{"formula": "amorphous SiO2 with 4.1 OH per nm²", "case": "C atom (in C6H16N, which has no bond to the surface; bonded to 2 H, N and C; one of 3 alike) of reacted NEt3 (turned into C6H16N (with H from the slab, with no bond to the surface)), coverage 0.69 per nm²", "xc": "r2SCAN ΔSCF on r2SCAN+rVV10 geometries", "remark": "its lab check passed, but had no case like this; one small patch, and a learned potential made the glass; the surface is metastable, as it has a lower form; other products may be lower", "C 1s binding energy (referenced to the vacuum level of the adsorbate-free surface, calibrated to one measured line) [eV]": 291.79}
{"formula": "Ru(0001) (clean surface)", "case": "C atom (in C2H6Al; bonded to 3 H and Al, and to Ru of the surface) of the adsorbed product of the step AlMe3 → AlMe2* + Me*, 0.99 nm⁻² coverage", "xc": "PBEsol ΔSCF on r2SCAN+rVV10 geometries", "remark": "its lab check passed, but had no case like this; the product may have lower forms", "Fermi-referenced C 1s XPS binding energy calibrated to a single measured peak [eV]": 283.65}
{"formula": "hydroxylated monoclinic HfO2(-111) surface (2.3 terminal OH/nm², 2.3 bridging OH/nm²)", "case": "C atom (bonded to H and 2 C) of intact adsorbed acetylacetone (enol), 0.76 nm⁻² coverage", "xc": "PBEsol ΔSCF on r2SCAN+rVV10 geometries", "remark": "its lab check passed, but had no case like this; at best metastable, as a reacted form is lower; a bond of the surface opens", "C 1s binding energy (referenced to the vacuum level of the adsorbate-free surface, calibrated to one measured line) [eV]": 288.95}
{"formula": "Al2O3(0001) (α phase, clean surface)", "case": "C atom (bonded to O and 2 C) of intact adsorbed hexafluoroacetylacetone (enol), 0.73 nm⁻² coverage", "xc": "HSE06 ΔSCF on r2SCAN+rVV10 geometries", "remark": "its lab check passed, but had no case like this; at best metastable, as a reacted form is lower; a bond of the surface opens", "C 1s binding energy (referenced to the vacuum level of the adsorbate-free surface, calibrated to one measured line) [eV]": 292.54}
{"formula": "Mo(110) (clean surface)", "case": "C atom (bonded to 3 H and C) of intact adsorbed BuOH, 0.89 nm⁻² coverage", "xc": "RPBE ΔSCF on r2SCAN+rVV10 geometries", "remark": "its lab check passed, but had no case like this; the hole is probably overscreened in this small cell", "Fermi-referenced C 1s XPS binding energy calibrated to a single measured peak [eV]": 284.88}
{"formula": "bare CoSi2(111), ending in a Si-Co-Si trilayer", "case": "C atom (bonded to 2 O and C, and to Si of the surface) of intact adsorbed CF3COOH, coverage 0.91 per nm²", "xc": "r2SCAN ΔSCF on r2SCAN+rVV10 geometries", "remark": "its lab check passed, but had no case like this; at best metastable, as a reacted form is lower", "Fermi-referenced C 1s XPS binding energy calibrated to a single measured peak [eV]": 287.25}
{"formula": "bare Si(100) in the p(2×2) buckled-dimer reconstruction", "case": "C atom (bonded to 2 H, C and S) of intact adsorbed EtSH, 0.85 nm⁻² coverage", "xc": "PBEsol ΔSCF on r2SCAN+rVV10 geometries", "remark": "its lab check passed, but had no case like this; at best metastable, as a reacted form is lower; less sure, as electrons probably drifted into a level that the hole pulls down", "C 1s binding energy (referenced to the vacuum level of the adsorbate-free surface, calibrated to one measured line) [eV]": 290.64}
{"formula": "bare Rh(111)", "case": "C atom (bonded to 3 H and C; 6.5 Å above the adsorbate-free surface's top heavy atom) of intact adsorbed Si(OEt)4, coverage 1.01 per nm²", "xc": "PBEsol ΔSCF on r2SCAN+rVV10 geometries", "remark": "its lab check passed, but had no case like this; the hole is probably overscreened in this small cell; a charge-transfer final state, so the main line may lie higher", "Fermi-referenced C 1s XPS binding energy calibrated to a single measured peak [eV]": 286.49}
{"formula": "clean (110)-oriented RuAl surface", "case": "C atom (bonded to 3 H and C; C-C 1.52 Å) of intact adsorbed GaEt3, 1.00 nm⁻² coverage", "xc": "RPBE ΔSCF on r2SCAN+rVV10 geometries", "remark": "its lab check passed, but had no case like this; partly dissociated, with a bond stretched by over 18%; at best metastable, as a reacted form is lower", "Fermi-referenced C 1s XPS binding energy calibrated to a single measured peak [eV]": 284.41}
{"formula": "bare AlN(10-10)", "case": "C atom (bonded to H and 2 C; one of 5 alike) of intact adsorbed MgCp2, coverage 1.08 per nm²", "xc": "HSE06 ΔSCF on r2SCAN+rVV10 geometries", "remark": "its lab check passed, but had no case like this; partly dissociated, with a bond stretched by over 18%", "C 1s binding energy (referenced to the vacuum level of the adsorbate-free surface, calibrated to one measured line) [eV]": 289.55}
{"formula": "gaseous tricarbonyl(methylcyclopentadienyl)manganese (Mn(MeCp)(CO)3)", "case": "C atom (bonded to 3 H and C), isolated molecular species", "xc": "r2SCAN ΔSCF on r2SCAN+rVV10 geometries", "remark": "its lab check passed, but lacked some of these elements", "vacuum-referenced C 1s core-level binding energy calibrated against one experimental peak [eV]": 291.19, "shift in C 1s core ionisation energy relative to carbon attached to 4 H in CH4 gas [eV]": 0.35, "C 1s XPS shift due to initial-state effects, relative to C with 4 bonded H neighbors in CH4 vapor [eV]": 1.10, "final-state component ΔE_final of the C 1s shift from C bonded to 4 H in CH4 gas [eV]": -0.75}
{"formula": "p(2×2)-O/Ir(111) (0.25 ML, fcc hollow)", "case": "C atom (bonded to 3 H and Si; one of 3 alike) of intact adsorbed SiMe3(NMe2), 0.98 nm⁻² coverage", "xc": "RPBE ΔSCF on r2SCAN+rVV10 geometries", "remark": "its lab check passed, but had no case like this; at best metastable, as a reacted form is lower", "Fermi-referenced C 1s XPS binding energy calibrated to a single measured peak [eV]": 283.93}